DFT results

With PET-OMat-S (machine-learned potential), we obtain for TiTaSiGe (#8) a lowest ω_opt(Γ) (< 0 if imaginary) of 94.69 1/cm.

Calculations on YSc2N3 (#71) with PET-OMat-S (machine-learned potential) yield a lowest ω_opt(Γ) (< 0 if imaginary) of 144.9 1/cm.

With DFT-LDA, we obtain for Os2P2NCl (#7) a lowest ω_opt(Γ) (< 0 if imaginary) of 120.2 1/cm.

Calculations on YSc2AlN4 (R3m) with GGA-PBE yield a lowest ω_opt(Γ) (< 0 if imaginary) of 116.7 1/cm.

Calculations on ordered AlAs0.25Sb0.75 (#160) with PET-OMAD-S (machine-learned potential) yield a lowest ω_opt(Γ) (< 0 if imaginary) of 42.33 1/cm.

Calculations on CdAl5 (P2/m) with PET-OMAD-S (machine-learned potential) yield a lowest ω_opt(Γ) (< 0 if imaginary) of 77.92 1/cm.

Calculations on Ti2PtPdSi2 (#31) with GGA-PBE yield a lowest ω_opt(Γ) (< 0 if imaginary) of 83.03 1/cm.

Calculations on RhCoAl2 (#123) with GGA-PBE yield a lowest ω_opt(Γ) (< 0 if imaginary) of 164.9 1/cm.

With PET-OMat-S (machine-learned potential), we obtain for MnFe2Ni (#123) a lowest ω_opt(Γ) (< 0 if imaginary) of 154.4 1/cm.

With optB88-vdW, we obtain for GeBiSbTe4 (#160) a lowest ω_opt(Γ) (< 0 if imaginary) of 31.91 1/cm.

With MACE-MPA-0 (machine-learned potential), we obtain for Na2LiSbO4 (#187) a lowest ω_opt(Γ) (< 0 if imaginary) of 95.86 1/cm.

Calculations on TiNiGe2 (Pmn21) with MACE-MPA-0 (machine-learned potential) yield a lowest ω_opt(Γ) (< 0 if imaginary) of 49.92 1/cm.

With PET-OMat-S+D3(BJ) (machine-learned potential), we obtain for Sc3Al2N5 (Immm) a lowest ω_opt(Γ) (< 0 if imaginary) of 93.40 1/cm.

With DFT-LDA, we obtain for ordered ZnSe0.5Te0.5 (#156) a lowest ω_opt(Γ) (< 0 if imaginary) of 43.79 1/cm.

Calculations on Ga3Se2S (#8) with PET-MAD-S 1.6+D3(BJ) (machine-learned potential) yield a lowest ω_opt(Γ) (< 0 if imaginary) of 60.74 1/cm.

With MEAM (force field), we obtain for Fe5Ni (#166) a lowest ω_opt(Γ) (< 0 if imaginary) of 68.64 1/cm.